Computed values

| Formula | Space group | Case | Method | Result |
|---|---|---|---|---|
| AuNi<sub>8</sub> | I4/mmm | - | EAM (force field) | shear modulus (Hill average) 70.65 GPa; Young's modulus (Hill average) 186.1 GPa; elastic constant C11 282.9 GPa; elastic constant C12 82.78 GPa; elastic constant C13 142.4 GPa; elastic constant C33 226.0 GPa |
| CdI<sub>2</sub>O<sub>2</sub>Pb<sub>2</sub> | C2/m | sheet, 1 layer | rVV10 | cleavage energy 0.43 J/m2 |